Calculated properties

gaseous TiF4(NMe3) (name: tetrafluoro(trimethylamine)titanium) was studied in PBE0-D3(BJ)//ωB97X-D3(BJ) (remark: not checked against measurements), where its vertical ionisation energy (VIE) equals 10.43 eV, its adiabatic IE to a weakly bound cationic complex of fragments equals 8.31 eV, its EA (vertical) equals 0.31 eV, its adiabatic electron affinity (EA_a) equals 1.07 eV and its VDE of the anion equals 1.88 eV.
P on the Si site in zinc-blende SiGe (an ordered alloy, charge +1, atom: Si with 4 Ge at 2.40 to 2.41 Å, 3.9 Å from the defect) was studied in PBEsol ΔSCF on r2SCAN geometries (remark: such values missed their lab check; metastable, as the same atoms form a lower defect; one k-point can split like atoms by about 0.3 eV; the frozen core may make Si's shifts 10 to 20% too large), where its Si 2p core-level shift (CLS) referenced to the ideal bulk crystal equals 0.27 eV.